Calculations on the band of the O-H stretch of weakly hydrogen-bonded OH bonded to Si (one mode per cell) at the reacting site after the step O-H* + SiH3(NiPr2) → O-SiH3* + HNiPr2 on amorphous SiO2 with 4.1 OH per nm² (1.5 nm² cell) with rev-vdW-DF2 (remark: such values missed their lab check in r2SCAN+rVV10; one small patch, and a learned potential made the glass; the product may have lower forms) yield a harmonic wavenumber of 3598 cm-1.